{"formula": "tetragonal AlCd2AgSe4", "sg": "I-42m", "case": "(110) facet, outermost layer AgAlSe2, subsurface Se, from the bulk band edges", "xc": "r2SCAN+rVV10", "ionization energy [eV]": 5.93}
{"formula": "Ba3Te2O9", "sg": "P63/mmc", "case": "C on O's site, site 6h at 0.86 0.71 0.25", "xc": "r2SCAN with HSE06 band edges", "number of unpaired spins in charge state +4": 0.00, "number of unpaired spins in charge state +2": 0.00, "number of unpaired spins in charge state +1": 1, "number of unpaired spins in charge state 0": 0.00}
{"formula": "CrRu6Al5", "sg": "Cmmm", "case": "(001) surface, ending in 3 Ru over CrAl2", "xc": "r2SCAN meta-GGA", "work function φ [eV]": 4.02}
{"formula": "rhombohedral TlSbTe2", "sg": "R-3m", "case": "(10-11) facet, outermost layer half a layer of Tl, subsurface Te", "xc": "r2SCAN+rVV10", "γ_surf [J/m2]": 0.40}
{"formula": "monoclinic Ga2Co2La2C", "sg": "C2/m", "case": "(001) facet, outermost layer La, subsurface Ga", "xc": "r2SCAN meta-GGA", "outward relaxation of surface La atoms relative to the slab center [angstrom]": -0.06}
{"formula": "triclinic H5As3O10", "sg": "P-1", "xc": "HSE06 hybrid DFT", "calculated band gap energy E_g of the free-standing monolayer [eV]": 5.80}
{"formula": "orthorhombic Mo2O11P2", "sg": "Pnma", "case": "missing O atom, 4c (0.05, 0.25, 0.08)", "xc": "r2SCAN with HSE06 band edges", "remark": "further charges may be stable", "spectral width of the emission at room temperature (e⁻ capture, initial q = +2) [eV]": 0.62}
{"formula": "monoclinic PdMnO4", "sg": "C2/m", "case": "(100) facet, outermost layer 2 O, subsurface MnPd", "xc": "r2SCAN+U+rVV10", "cleavage energy [meV Å⁻²]": 25.7, "tensile surface stress τ averaged over in-plane directions [N/m]": 0.2}
{"formula": "tetragonal B2CS", "sg": "I-42d", "case": "(110) facet, outermost layer B, subsurface CS", "xc": "r2SCAN meta-GGA", "outward relaxation of surface B atoms relative to the slab center [angstrom]": -0.38}
{"formula": "monoclinic PdAg3F7", "sg": "Cm", "case": "(110) facet, outermost layer Ag, subsurface F, from the bulk band edges", "xc": "HSE06 hybrid DFT", "ionization energy [eV]": 8.10}
{"formula": "Ca3SbBO3", "sg": "P63/mmc", "case": "Sb on O's site", "xc": "r2SCAN with HSE06 band edges", "remark": "further charges may be stable", "number of unpaired spins in charge state +2": 1, "number of unpaired spins in charge state +1": 0.00, "number of unpaired spins in charge state -1": 0.00}
{"formula": "Al7BN8", "sg": "Cm", "case": "(010) surface, ending in Al3BN4 over N, from the bulk band edges", "xc": "r2SCAN meta-GGA", "CBM depth below vacuum [eV]": 1.90}
{"formula": "monoclinic Rb2SbB3O8", "sg": "P21/c", "case": "missing O atom, Wyckoff position 4e at (0.05, 0.65, 0.71)", "xc": "r2SCAN with HSE06 band edges", "remark": "further charges may be stable", "(+2/+1) charge transition level above the VBM [eV]": 2.18, "(+2/+1) charge transition level below the CBM [eV]": 3.49, "(+1/0) charge transition level above the VBM [eV]": 2.40, "(+1/0) charge transition level below the CBM [eV]": 3.27}
{"formula": "orthorhombic ZnZr3N", "sg": "Cmcm", "case": "neutral missing Zr atom, 8f position, fractional coordinates 0, 0.37, 0.05, zirconium-rich environment", "xc": "r2SCAN meta-GGA", "formation energy of the unrelaxed defect [eV]": 3.85, "change in total magnetization [μ_B]": 0.0}
{"formula": "karrooite (Ti2MgO5)", "sg": "Cmcm", "case": "neutral missing Ti atom, titanium-rich environment", "xc": "r2SCAN meta-GGA", "defect formation enthalpy ΔH_f [eV]": 13.76}
{"formula": "orthorhombic ordered BaSe0.8S0.2", "sg": "Immm", "case": "Ba-site K, position 2a, x/a = 0, y/b = 0, z/c = 0", "xc": "DD-RSH-CAM", "remark": "further charges may be stable", "(+1/-1) charge transition level above the VBM [eV]": 0.41, "(+1/-1) charge transition level below the CBM [eV]": 3.08}